First-principles data

When an O atom (bonded to 1 In and 3 Zn; 3.56 Å from the defect) at interstitial H (charge -1; as a hydroxyl; nearest metals Ga at 2.4 Å, Zn at 2.5 Å, Ga at 2.5 Å, Zn at 2.7 Å and Zn at 2.8 Å) in amorphous InGaZnO₄ cooled from the melt at 3 K/ps is calculated with HSE06 on r2SCAN geometries (remark: such values missed their lab check; a learned potential made the glass; it may ionize in a larger cell; metals trap two of the electrons, and in HSE06 such forms are almost never as stable as charge +1; includes a lasting rearrangement of the glass), the electric quadrupole coupling constant C_Q of the O-17 nucleus is 2.72 MHz.
When the etch step (*O)2SiF2 + HF(g) + H2O(g) → (*O)SiF3 + *OH + H2O(g) (HF breaking the Si-O back bond, with H2O as the proton's relay; once the site has reacted with 1 HF) on OH-terminated a-SiO₂, 4.1 OH/nm² (at a site where one Si atom starts bonded to F at 1.57, F at 1.57, O at 1.61, O at 1.61 Å, 1.45 nm² cell) is calculated with rev-vdW-DF2//r2SCAN+rVV10 (remark: r2SCAN+rVV10 missed its lab check on barriers; one patch of a glass that a learned potential made; one site of one small amorphous model; the surface is metastable, as it has a lower form), the intrinsic barrier from the adsorbed state is 0.84 eV, the transition-state energy vs. reactants at infinite separation is -0.45 eV and the activation energy of the reverse reaction, measured from the adsorbed products is 0.83 eV.